ordered W$_{0.5}$Mo$_{0.5}$Co$_3$ (P$\bar{6}$m2) by SevenNet-0 (machine-learned potential) -> shear modulus (VRH average) 73.42 GPa, polycrystalline Young's modulus (Hill) 201.9 GPa, elastic stiffness constant C$_{11}$ 385.0 GPa, elastic stiffness constant C$_{12}$ 245.1 GPa, elastic stiffness constant C$_{13}$ 196.6 GPa, elastic stiffness constant C$_{33}$ 380.4 GPa
Zr$_3$SiO$_8$ (Amm2) by GGA-PBEsol (remark: doubtful) -> direction-averaged hole mass m$_h$ (harmonic mean) 2.442 m_e
Pt$_3$NiGeSi$_3$ (Pm) by r2SCAN+rVV10 (remark: doubtful: it includes the strain energy of another functional's geometry) -> formation energy per atom -0.6 eV per atom
tin bismuth tantalum oxide (Sn$_2$BiTaO$_6$) (Pmm2) by HSE06@PBE -> calculated lowest direct band-gap energy E$_{dir}$ 2.634 eV
tantalum molybdenum sulfide (TaMoS$_4$) (P$\bar{6}$m2), +2.4% equibiaxial strain in (0001) by RPBE -> DOS within ~0.2 eV of E$_F$ 0.397 states/eV per atom
ordered Al$_{0.75}$Ga$_{0.25}$P (P$\bar{4}$3m), uniaxially strained by -0.75% along [001] by GGA-PBEsol (remark: without LO-TO splitting) -> highest phonon wavenumber at q = 0 (without LO–TO splitting) 435 cm⁻¹
magnesium cadmium oxide (Mg$_2$CdO$_3$) (Immm), -3% equibiaxial strain in (001) by PET-OMat-S+D3(BJ) (machine-learned potential) -> volume per atom 10 Å³/atom
CdHgSSe (P3m1) by MACE-MPA-0 (machine-learned potential) (remark: without LO-TO splitting) -> highest phonon wavenumber at q = 0 (without LO–TO splitting) 236 cm⁻¹